First-principles data

According to DFT (r2SCAN), Co₂N (space group Cmmm, #65) has a highest spin moment in any atom-centred sphere of 1.63 μB and a min E(other magnetic orders) − min E(altermagnetic orders) of -111 meV per magnetic atom.
According to DFT (r2SCAN), CuCe₂KS₄ (space group Cmcm, #63) has a highest spin moment in any atom-centred sphere of 1.00 μB and a min E(other magnetic orders) − min E(altermagnetic orders) of -0.4 meV per magnetic atom.
At the DFT (r2SCAN) level, Zn₁₁MnSc (space group C2/m, #12) shows a highest spin moment in any atom-centred sphere of 3.55 μB.
According to DFT (r2SCAN), VScSb (space group Pnma, #62) has a highest spin moment in any atom-centred sphere of 2.06 μB and a min E(other magnetic orders) − min E(altermagnetic orders) of -256 meV per magnetic atom.
At the DFT (r2SCAN) level, Pd₇Gd₃P₄ (space group C2/m, #12) shows a highest spin moment in any atom-centred sphere of 7.04 μB.
At the DFT (r2SCAN) level, VIrSrO₆ (space group C2, #5) shows a highest spin moment in any atom-centred sphere of 0.73 μB.
According to DFT (r2SCAN), IrCoTa (space group P6₃/mmc, #194) has a highest spin moment in any atom-centred sphere of 0.98 μB.
According to DFT (r2SCAN), Ru₂MnTi₃ (space group P4/mmm, #123) has a highest spin moment in any atom-centred sphere of 2.71 μB.
According to DFT (r2SCAN), AlPdRbF₆ (space group Pnma, #62) has a highest spin moment in any atom-centred sphere of 1.40 μB and a min E(other magnetic orders) − min E(altermagnetic orders) of -0.1 meV per magnetic atom.
At the DFT (r2SCAN) level, In₃Co₂Sc₃ (space group Immm, #71) shows a highest spin moment in any atom-centred sphere of 1.50 μB.
At the DFT (r2SCAN) level, LaUZn2Sb2O2 (space group P4mm) shows a highest spin moment in any atom-centred sphere of 2.26 μB.
At the r2SCAN+U level, Cr₂Al₄O₉ (space group P3̄c1, #165) shows a highest spin moment in any atom-centred sphere of 2.41 μB and a min E(other magnetic orders) − min E(altermagnetic orders) of -2.3 meV per magnetic atom.
According to r2SCAN+U, Ni₂Ge₃O₈ (space group C2/m, #12) has a highest spin moment in any atom-centred sphere of 1.68 μB.
According to DFT (r2SCAN), CrRuRhGa (space group F-43m) has a highest spin moment in any atom-centred sphere of 2.43 μB.
According to r2SCAN+U+rVV10, WCs₂OCl₅ (space group I4mm, #107) has a highest spin moment in any atom-centred sphere of 0.33 μB.
At the DFT (r2SCAN) level, Rh₆CrMg₅ (space group Immm, #71) shows a highest spin moment in any atom-centred sphere of 2.61 μB.
According to DFT (r2SCAN), NbBaF₆ (space group P1̄, #2) has a highest spin moment in any atom-centred sphere of 0.46 μB.
At the DFT (r2SCAN) level, NiTi₅Sb₃ (space group P6₃/mcm, #193) shows a highest spin moment in any atom-centred sphere of 0.19 μB.
At the DFT (r2SCAN) level, IrZnBaO₅ (space group C2/c, #15) shows a highest spin moment in any atom-centred sphere of 1.00 μB and a min E(other magnetic orders) − min E(altermagnetic orders) of -22 meV per magnetic atom.
According to DFT (r2SCAN), Co₃CaSi₂ (space group Imma, #74) has a highest spin moment in any atom-centred sphere of 0.94 μB and a min E(other magnetic orders) − min E(altermagnetic orders) of -78 meV per magnetic atom.
According to DFT (r2SCAN), RhMnP (space group P6̄2m, #189) has a highest spin moment in any atom-centred sphere of 3.66 μB.
According to r2SCAN+rVV10, NaCl-type AmSb has a highest spin moment in any atom-centred sphere of 6.37 μB.
According to r2SCAN+rVV10, PtFeSe₄ (space group C2/m, #12) has a highest spin moment in any atom-centred sphere of 2.12 μB.
According to DFT (r2SCAN), NiCoZrSi₂ (space group I4̄m2, #119) has a highest spin moment in any atom-centred sphere of 0.98 μB.